Calculated properties

Task: estimate the HSE result for the point defect Ge_Ga in NbPt₉Ga₂ (space group P4/mmm, tetragonal) (1-in-4 replacement).
Answer: DOS near E_F (about ±0.4 eV) 0.275 states/eV per atom

Q: What does GGA-PBEsol give for the point defect Sc_Ti (site 2 of 2) in Ti₈GaC₄ (space group C2/m, monoclinic) (1-in-16 replacement) (remark: doubtful: it relaxed to a cell whose proportions differ from the given one's by over 8%)?
A: The DOS near E_F (about ±0.4 eV) is 0.616 states/eV per atom.

Q: What does r²SCAN give for MgLaPt₂Al₂ (space group P3̄m1, trigonal)?
A: The DOS near E_F (about ±0.4 eV) is 0.521 states/eV per atom.

Task: estimate the r²SCAN+SOC result for the point defect Cd_Ti in Ba₃Ti₂O₆ (space group I4/mmm, tetragonal) (1-in-6 replacement) (remark: doubtful: the average over energy may be far from the value at the Fermi level itself, and can even change the other way).
Answer: DOS near E_F (about ±0.4 eV) 0.228 states/eV per atom

Task: estimate the GGA-PBEsol result for the point defect Ga_Ta in θ-TaN (1-in-18 replacement).
Answer: DOS near E_F (about ±0.4 eV) 0.252 states/eV per atom

Task: estimate the r²SCAN+SOC result for the neutral point defect Zn_La in La₂AgZn₄Ge₃ (space group P4̄m2, tetragonal) (30-atom supercell).
Answer: DOS near E_F (about ±0.4 eV) 0.261 states/eV per atom

Task: estimate the HSE result for Co substituting for Cu in Sr3Ni4Cu4 (space group I-42m) (1 in 12).
Answer: DOS near E_F (about ±0.4 eV) 0.243 states/eV per atom, spin polarisation near the Fermi level -13.45 %, total magnetic moment per cell 2.153 Bohr magnetons and maximum site-projected spin moment 1.937 Bohr magnetons

Q: What does vdW-DF2 give for the neutral point defect v_Ni (site 1 of 4) in PtNi₄CuAl₆ (space group P4mm, tetragonal) (24-atom supercell)?
A: The DOS near E_F (about ±0.4 eV) is 0.350 states/eV per atom.

Task: estimate the r²SCAN result for the point defect Li_Ag in LaAg₄Zn (space group F4̄3m, cubic) (1-in-16 replacement).
Answer: DOS near E_F (about ±0.4 eV) 0.433 states/eV per atom

Task: estimate the r²SCAN result for ZnPb₃Si₂ (space group Pn3̄m, cubic) (remark: doubtful).
Answer: DOS near E_F (about ±0.4 eV) 0.471 states/eV per atom

Task: estimate the r²SCAN+SOC result for the point defect Zn_As (next to 6 Zr) in ordered Hf₀.₂₅Zr₀.₇₅Sb₀.₅As₀.₅ (space group P3m1, trigonal) (1-in-8 replacement).
Answer: DOS near E_F (about ±0.4 eV) 0.406 states/eV per atom

Q: What does DFT-LDA give for Mo substituting for W in NbW3CN3 (space group P-6m2) (1 in 9)?
A: The DOS near E_F (about ±0.4 eV) is 0.351 states/eV per atom.

Task: estimate the OFR2 result for the neutral point defect In_La in ordered LaPd₂In₀.₅Al₁.₅ (space group C222, orthorhombic) (30-atom supercell).
Answer: DOS near E_F (about ±0.4 eV) 0.587 states/eV per atom

Task: estimate the MS-PBEl result for YAsTe (space group P4/nmm).
Answer: DOS near E_F (about ±0.4 eV) 0.314 states/eV per atom

Q: What does HISS give for YCo2Ge2 (space group Cmme)?
A: The DOS near E_F (about ±0.4 eV) is 0.408 states/eV per atom.

Q: What does r²SCAN give for Ti₅VPb₂O (space group Cm, monoclinic)?
A: The DOS near E_F (about ±0.4 eV) is 0.848 states/eV per atom and the alloy formation enthalpy from the P3̄m1 parent compounds Ti₆Pb₂O and V₆Pb₂O is -4.610 meV atom⁻¹.